Simulation summary

| crystal | functional | computed width of the largest electronic gap close to E$_{F}$ [eV] | computed gap between the highest occupied and lowest unoccupied levels [eV] | measured |
|---|---|---|---|---|
| wurtzite MgTe | HSE06 | 3.318 | 3.318 | band gap 3.49 eV (β, wurtzite, direct) |
| thortveitite-type Y$_{2}$Si$_{2}$O$_{7}$ | GW (G₀W₀@HSE06) | 7.508 | 7.508 | - |